Calculations on the initial uptake of (cyclopentadienyl)tris(dimethylamido)hafnium after the inhibitor (dimethylamino)trimethylsilane (100 Pa; a full layer wherever it stays) on clean Ru(0001) vs. amorphous HfO2 with 6.7 OH/nm² (under 10 Pa of precursor) with transition-state theory on r2SCAN+rVV10 (no better than guessing on published processes) (remark: this method missed its lab check on sticking probabilities; first steps on ideal surfaces, not a film's selectivity; one patch of a glass that a learned potential made; this approach missed its lab check on selectivity; uptake on HfO2 is rough; uptake on Ru(0001) may be too high) yield a log10 of the uptake rate ratio of Ru(0001) to HfO2 at 150 °C of 12.0 and a log10 of the uptake rate ratio of Ru(0001) to HfO2 at 250 °C of 9.8.